Simulation summary

| Compound | Space group | Functional | Result |
|---|---|---|---|
| Co4U3Ge7 | I4/mmm, no. 139 | r2SCAN | μ_0M_s 0.075 T; spin polarization at EF 0.0 % |
| InAu4Cu4 | I4/m, no. 87 | r2SCAN | shortest Cu–Cu distance 2.36 Å; closest Cu–Au contact distance 2.60 Å; closest Cu–In contact distance 2.90 Å |
| RbKCl6 | P2/m | r2SCAN+rVV10 | volume 26.9 Å³/atom |
| In2SrBa4 | R-3m, no. 166 | r2SCAN | EFG tensor eigenvalue Vzz for Sr -0.42 ×10²¹ V/m²; quadrupole asymmetry parameter for strontium 0.00; absolute value of the nuclear quadrupole coupling constant of strontium 3.06 MHz; frequency of the uppermost Sr NQR line 0.510 MHz; EFG tensor eigenvalue Vzz for In -1.39 ×10²¹ V/m²; quadrupole asymmetry parameter for indium 0.00 |
| sulphuryl fluoride | P4_12_12, no. 92 | HSE06 | calculated smallest direct gap 8.36 eV; calculated SOC-corrected band gap 8.34 eV |
| FrGa(SeO4)2 | C2/m | HSE06 | calculated smallest direct gap 5.10 eV; calculated SOC-corrected band gap 5.00 eV; calculated minimum vertical band gap in the presence of SOC 5.10 eV |
| CePt2B | P6222 | r2SCAN | Drude plasma energy ħΩ_p 2.26 eV; rms Fermi velocity ⟨v_F²⟩^(1/2) 3.15 ×10⁵ m/s; resistivity–mean free path product (ρλ) 34.0 ×10⁻¹⁶ Ω m²; ωp,min 1.90 eV; max. plasma freq. 2.86 eV; resistivity–mean free path product along the best axis 22.6 ×10⁻¹⁶ Ω m² |
| Pd6Gd2Si | R-3m, no. 166 | r2SCAN | imaginary part of the dielectric constant due to interband transitions at 0.5 eV 70; imaginary part of the dielectric constant due to interband transitions at 0.75 eV 32; imaginary part of the dielectric constant due to interband transitions at 1 eV 22; imaginary part of the dielectric constant due to interband transitions at 1.25 eV 18; imaginary part of the dielectric constant due to interband transitions at 1.5 eV 16; imaginary part of the dielectric constant due to interband transitions at 2 eV 20 |
| Ag3Sc | Pmmn, no. 59 | r2SCAN | reflectance at a wavelength of 450 nm 40 %; reflectance at a wavelength of 550 nm 52 %; reflectance at a wavelength of 633 nm 58 %; reflectance at a wavelength of 650 nm 58 % |
| PdS2O8 | C2/m, no. 12 | r2SCAN+rVV10 shifted to the HSE06 gap | direct absorption edge (α = 1 μm⁻¹) 3.14 eV; calculated energy difference ΔE (absorption onset minus band gap) 0.32 eV; direct absorption edge (α = 10 μm⁻¹) 3.21 eV; optical absorption coefficient for vertical transitions at a wavelength of 589 nm 0.00 per μm; maximum theoretical PV efficiency for a 0.5-micrometer-thick absorber (direct absorption only) 2.8 % |
| Ti5CN4 | Immm | r2SCAN | maximum ρλ over the transport axes 8.13 ×10⁻¹⁶ Ω m² |
| SrLa2PtO6 | P21/c | r2SCAN | elastic stiffness C11 201 GPa; elastic stiffness C12 144 GPa; elastic stiffness C13 93.7 GPa; elastic stiffness C22 212 GPa; elastic stiffness C23 91.3 GPa; elastic stiffness C33 192 GPa |